Computed values

Task: estimate the r²SCAN+rVV10 result for trigonal Y2SiCl2 (#164).
Answer: rms displacement at 298 K (Y, c) 0.094 Å, rms displacement at 298 K (Y, perpendicular to c) 0.081 Å, rms displacement at 298 K (Si, c) 0.087 Å, rms displacement at 298 K (Si, perpendicular to c) 0.082 Å, rms displacement at 298 K (Cl, c) 0.101 Å and rms displacement at 298 K (Cl, perpendicular to c) 0.110 Å

Task: estimate the DFT (r2SCAN) result for tetragonal TbCo2B2 (#139).
Answer: rms displacement at 298 K (Tb, c) 0.065 Å, rms displacement at 298 K (Tb, perpendicular to c) 0.067 Å, rms displacement at 298 K (Co, c) 0.064 Å, rms displacement at 298 K (Co, perpendicular to c) 0.050 Å, rms displacement at 298 K (B, c) 0.085 Å and rms displacement at 298 K (B, perpendicular to c) 0.065 Å

Task: estimate the DFT (r2SCAN) result for monoclinic TlAlF4 (#15).
Answer: rms displacement at 298 K (F, a) 0.121 Å, rms displacement at 298 K (F, b) 0.113 Å and rms displacement at 298 K (F, c) 0.118 Å

Q: What does DFT (r2SCAN) give for monoclinic ScWN3 (#11)?
A: The rms displacement at 298 K (Sc, a) is 0.069 Å, the rms displacement at 298 K (Sc, b) is 0.069 Å, the rms displacement at 298 K (Sc, c) is 0.070 Å, the rms displacement at 298 K (W, a) is 0.058 Å, the rms displacement at 298 K (W, b) is 0.053 Å and the rms displacement at 298 K (W, c) is 0.058 Å.

Q: What does r²SCAN+U give for triclinic AgCoPO4 (#2)?
A: The rms displacement at 298 K (Ag, a) is 0.180 Å, the rms displacement at 298 K (Ag, b) is 0.097 Å, the rms displacement at 298 K (Ag, c) is 0.133 Å, the rms displacement at 298 K (Co, a) is 0.096 Å, the rms displacement at 298 K (Co, b) is 0.080 Å and the rms displacement at 298 K (Co, c) is 0.082 Å.

Task: estimate the DFT (r2SCAN) result for tetragonal NaLi3GeO4 (#88).
Answer: rms displacement at 298 K (O, c) 0.092 Å and rms displacement at 298 K (O, perpendicular to c) 0.099 Å

Q: What does DFT (r2SCAN) give for rhombohedral Ag2ZrTeO6 (#148)?
A: The rms displacement at 298 K (O, c) is 0.096 Å and the rms displacement at 298 K (O, perpendicular to c) is 0.086 Å.

Q: What does DFT (r2SCAN) give for orthorhombic Ca2ZnP2 (#36)?
A: The rms displacement at 298 K (Ca, a) is 0.092 Å, the rms displacement at 298 K (Ca, b) is 0.100 Å, the rms displacement at 298 K (Ca, c) is 0.103 Å, the rms displacement at 298 K (Zn, a) is 0.085 Å, the rms displacement at 298 K (Zn, b) is 0.104 Å and the rms displacement at 298 K (Zn, c) is 0.111 Å.

Task: estimate the DFT (r2SCAN) result for CaFe2O4-type SrSc2O4.
Answer: rms displacement at 298 K (O, a) 0.073 Å, rms displacement at 298 K (O, b) 0.069 Å and rms displacement at 298 K (O, c) 0.073 Å

Task: estimate the r²SCAN+U result for rhombohedral BiNiIn2O6 (#146).
Answer: rms displacement at 298 K (Bi, c) 0.081 Å, rms displacement at 298 K (Bi, perpendicular to c) 0.068 Å, rms displacement at 298 K (Ni, c) 0.076 Å, rms displacement at 298 K (Ni, perpendicular to c) 0.073 Å, rms displacement at 298 K (In, c) 0.077 Å and rms displacement at 298 K (In, perpendicular to c) 0.068 Å

Q: What does DFT (r2SCAN) give for Al(TeO3)F (P21/c)?
A: The rms displacement at 298 K (O, a) is 0.089 Å, the rms displacement at 298 K (O, b) is 0.087 Å, the rms displacement at 298 K (O, c) is 0.080 Å, the rms displacement at 298 K (F, a) is 0.082 Å, the rms displacement at 298 K (F, b) is 0.079 Å and the rms displacement at 298 K (F, c) is 0.086 Å.

Q: What does DFT (r2SCAN) give for monoclinic ZnSiAsP (#9)?
A: The rms displacement at 298 K (Zn, a) is 0.095 Å, the rms displacement at 298 K (Zn, b) is 0.096 Å, the rms displacement at 298 K (Zn, c) is 0.098 Å, the rms displacement at 298 K (Si, a) is 0.079 Å, the rms displacement at 298 K (Si, b) is 0.080 Å and the rms displacement at 298 K (Si, c) is 0.078 Å.

Q: What does DFT (r2SCAN) give for orthorhombic Sr4RhTaO8 (#65)?
A: The rms displacement at 298 K (Ta, a) is 0.049 Å, the rms displacement at 298 K (Ta, b) is 0.063 Å, the rms displacement at 298 K (Ta, c) is 0.049 Å, the rms displacement at 298 K (O, a) is 0.097 Å, the rms displacement at 298 K (O, b) is 0.089 Å and the rms displacement at 298 K (O, c) is 0.096 Å.

Q: What does DFT (r2SCAN) give for metavariscite (AlPO4·2H2O)?
A: The rms displacement at 298 K (Al, a) is 0.067 Å, the rms displacement at 298 K (Al, b) is 0.070 Å, the rms displacement at 298 K (Al, c) is 0.076 Å, the rms displacement at 298 K (H, a) is 0.143 Å, the rms displacement at 298 K (H, b) is 0.177 Å and the rms displacement at 298 K (H, c) is 0.168 Å.

Task: estimate the DFT (r2SCAN) result for orthorhombic La3Pd4Zn4 (#71).
Answer: rms displacement at 298 K (La, a) 0.110 Å, rms displacement at 298 K (La, b) 0.115 Å, rms displacement at 298 K (La, c) 0.109 Å, rms displacement at 298 K (Pd, a) 0.113 Å, rms displacement at 298 K (Pd, b) 0.125 Å and rms displacement at 298 K (Pd, c) 0.109 Å

Task: estimate the r²SCAN+U+rVV10 result for monoclinic Ra2MnCl6 (#14).
Answer: rms displacement at 298 K (Cl, a) 0.146 Å, rms displacement at 298 K (Cl, b) 0.146 Å and rms displacement at 298 K (Cl, c) 0.141 Å

Q: What does DFT (r2SCAN) give for hexagonal HoCuIn (#189)?
A: The rms displacement at 298 K (Ho, c) is 0.085 Å, the rms displacement at 298 K (Ho, perpendicular to c) is 0.086 Å, the rms displacement at 298 K (Cu, c) is 0.109 Å, the rms displacement at 298 K (Cu, perpendicular to c) is 0.091 Å, the rms displacement at 298 K (In, c) is 0.095 Å and the rms displacement at 298 K (In, perpendicular to c) is 0.083 Å.

Q: What does DFT (r2SCAN) give for hexagonal Nb5N6 (#193)?
A: The rms displacement at 298 K (Nb, c) is 0.053 Å, the rms displacement at 298 K (Nb, perpendicular to c) is 0.053 Å, the rms displacement at 298 K (N, c) is 0.060 Å and the rms displacement at 298 K (N, perpendicular to c) is 0.060 Å.

Task: estimate the r²SCAN+U result for rhombohedral Co5AlO8 (#166).
Answer: rms displacement at 298 K (Co, c) 0.055 Å, rms displacement at 298 K (Co, perpendicular to c) 0.056 Å, rms displacement at 298 K (Al, c) 0.053 Å, rms displacement at 298 K (Al, perpendicular to c) 0.060 Å, rms displacement at 298 K (O, c) 0.062 Å and rms displacement at 298 K (O, perpendicular to c) 0.063 Å

Q: What does DFT (r2SCAN) give for orthorhombic HoMoB4 (#55)?
A: The rms displacement at 298 K (Ho, a) is 0.053 Å, the rms displacement at 298 K (Ho, b) is 0.053 Å, the rms displacement at 298 K (Ho, c) is 0.051 Å, the rms displacement at 298 K (Mo, a) is 0.043 Å, the rms displacement at 298 K (Mo, b) is 0.042 Å and the rms displacement at 298 K (Mo, c) is 0.044 Å.

Q: What does DFT (r2SCAN) give for Rb3Sn2(SO4)2Cl3 (C2/m)?
A: The rms displacement at 298 K (O, a) is 0.161 Å, the rms displacement at 298 K (O, b) is 0.152 Å and the rms displacement at 298 K (O, c) is 0.159 Å.

Task: estimate the DFT (r2SCAN) result for CaMg5S6 (C2/m).
Answer: rms displacement at 298 K (S, a) 0.083 Å, rms displacement at 298 K (S, b) 0.083 Å and rms displacement at 298 K (S, c) 0.083 Å

Q: What does DFT (r2SCAN) give for Sr3Al3TaSi2O14 (P321)?
A: The rms displacement at 298 K (Si, c) is 0.068 Å, the rms displacement at 298 K (Si, perpendicular to c) is 0.070 Å, the rms displacement at 298 K (O, c) is 0.085 Å and the rms displacement at 298 K (O, perpendicular to c) is 0.093 Å.

Q: What does DFT (r2SCAN) give for trigonal LaYO2(CN2) (#156)?
A: The rms displacement at 298 K (O, c) is 0.089 Å, the rms displacement at 298 K (O, perpendicular to c) is 0.087 Å, the rms displacement at 298 K (N, c) is 0.083 Å and the rms displacement at 298 K (N, perpendicular to c) is 0.120 Å.

Q: What does DFT (r2SCAN) give for MgMoO4·H2O (P-1)?
A: The rms displacement at 298 K (Mg, a) is 0.089 Å, the rms displacement at 298 K (Mg, b) is 0.089 Å, the rms displacement at 298 K (Mg, c) is 0.087 Å, the rms displacement at 298 K (Mo, a) is 0.082 Å, the rms displacement at 298 K (Mo, b) is 0.077 Å and the rms displacement at 298 K (Mo, c) is 0.079 Å.

Task: estimate the DFT (r2SCAN) result for hexagonal RbCr3S3 (#176).
Answer: rms displacement at 298 K (Rb, c) 0.180 Å, rms displacement at 298 K (Rb, perpendicular to c) 0.143 Å, rms displacement at 298 K (Cr, c) 0.087 Å, rms displacement at 298 K (Cr, perpendicular to c) 0.108 Å, rms displacement at 298 K (S, c) 0.094 Å and rms displacement at 298 K (S, perpendicular to c) 0.112 Å

Task: estimate the DFT (r2SCAN) result for hexagonal MoN2 (#194).
Answer: rms displacement at 298 K (Mo, c) 0.035 Å, rms displacement at 298 K (Mo, perpendicular to c) 0.039 Å, rms displacement at 298 K (N, c) 0.046 Å and rms displacement at 298 K (N, perpendicular to c) 0.056 Å

Task: estimate the r²SCAN+U result for Ba4Fe2WMoO12 (C2).
Answer: rms displacement at 298 K (Ba, a) 0.080 Å, rms displacement at 298 K (Ba, b) 0.080 Å, rms displacement at 298 K (Ba, c) 0.080 Å, rms displacement at 298 K (Fe, a) 0.073 Å, rms displacement at 298 K (Fe, b) 0.070 Å and rms displacement at 298 K (Fe, c) 0.073 Å

Task: estimate the DFT (r2SCAN) result for tetragonal SrCu2(BO3)2 (#121).
Answer: rms displacement at 298 K (O, c) 0.179 Å and rms displacement at 298 K (O, perpendicular to c) 0.076 Å

Task: estimate the DFT (r2SCAN) result for monoclinic Y2ZnRhO6 (#14).
Answer: rms displacement at 298 K (Rh, a) 0.055 Å, rms displacement at 298 K (Rh, b) 0.054 Å, rms displacement at 298 K (Rh, c) 0.057 Å, rms displacement at 298 K (O, a) 0.079 Å, rms displacement at 298 K (O, b) 0.076 Å and rms displacement at 298 K (O, c) 0.082 Å

Q: What does DFT (r2SCAN) give for orthorhombic Ti2GeSi3 (#20)?
A: The rms displacement at 298 K (Si, a) is 0.073 Å, the rms displacement at 298 K (Si, b) is 0.080 Å and the rms displacement at 298 K (Si, c) is 0.065 Å.

Task: estimate the DFT (r2SCAN) result for orthorhombic SnP2N4 (#35).
Answer: rms displacement at 298 K (N, a) 0.073 Å, rms displacement at 298 K (N, b) 0.072 Å and rms displacement at 298 K (N, c) 0.074 Å